{"compound": "ferroelectric orthorhombic ZrO₂", "system": "W_Zr", "method": "r2SCAN", "remark": "the spin is unsure", "local magnetic moment on the W atom in charge state +1, within its PAW sphere [Bohr magnetons]": 0.83, "local magnetic moment on the W atom in charge state 0, within its PAW sphere [Bohr magnetons]": 1.65, "local magnetic moment on the W atom in charge state -1, within its PAW sphere [Bohr magnetons]": 2.35, "local magnetic moment on the W atom in charge state -3, within its PAW sphere [Bohr magnetons]": 0.88}
{"compound": "yttrium aluminum garnet (Y₃Al₅O₁₂)", "system": "Wᵢ", "method": "r2SCAN", "remark": "the spin is unsure; a lower state may be missing", "local magnetic moment on the W atom in charge state +4, within its PAW sphere [Bohr magnetons]": 1.53, "local magnetic moment on the W atom in charge state +1, within its PAW sphere [Bohr magnetons]": 0.65}
{"compound": "α-Al2O3", "space_group": "R-3c", "system": "interstitial W", "method": "r2SCAN", "remark": "the spin is unsure; a lower state may be missing", "local magnetic moment on the W atom in charge state +1, within its PAW sphere [Bohr magnetons]": 0.82}
{"compound": "α-AlF₃", "space_group": "R-3c", "system": "Wᵢ", "method": "r2SCAN", "remark": "the spin is unsure; a lower state may be missing; this charge state isn't settled", "local magnetic moment on the W atom in charge state +5, within its PAW sphere [Bohr magnetons]": 0.90, "local magnetic moment on the W atom in charge state +4, within its PAW sphere [Bohr magnetons]": 1.78, "local magnetic moment on the W atom in charge state +3, within its PAW sphere [Bohr magnetons]": 2.66, "local magnetic moment on the W atom in charge state +2, within its PAW sphere [Bohr magnetons]": 1.83, "local magnetic moment on the W atom in charge state +1, within its PAW sphere [Bohr magnetons]": 0.90, "local magnetic moment on the W atom in charge state 0, within its PAW sphere [Bohr magnetons]": 1.76}